Simulation summary

| formula | system | theory | remark | result |
|---|---|---|---|---|
| 6-cation-layer rutile (P42/mnm) TiO2(110) slab in vacuum | p(2×1), clean surfaces, 1 Zr on Ti sites per 38 Å², dopants in the top cation layer | LDA on r2SCAN+rVV10 geometries | not checked against measurements | solution energy (taking up monoclinic ZrO2 and giving off rutile TiO2) 0.636 eV per Zr; E_vac offset change vs. undoped film (dopant-side face − far face) -0.32 eV |
| m-HfO2 (001) slab in vacuum (P21/c, 6 cation layers) | dopants in the second cation layer: 1 Zr for Hf in a bare 2×1 cell of 53 Å² | r2SCAN on r2SCAN+rVV10 geometries | not checked against measurements | solution energy (taking up monoclinic ZrO2 and giving off monoclinic HfO2) -0.012 eV per Zr; E_vac offset change vs. undoped film (dopant-side face − far face) -0.02 eV |